{"formula": "orthorhombic Zr6ON2(013) slab", "sg": "No. 58", "xc": "r²SCAN", "surface energy σ [J/m2]": 2.5}
{"formula": "trigonal W2VTiC4", "sg": "No. 164", "xc": "r²SCAN", "remark": "the magnetic order is undecided", "largest atomic magnetic moment [μ_B]": 0.74, "spontaneous magnetization [T]": 0.13, "magnitude of the spin polarization at the Fermi level [%]": 63, "energy change from FM to the most stable non-FM ordering [meV per magnetic atom]": 1}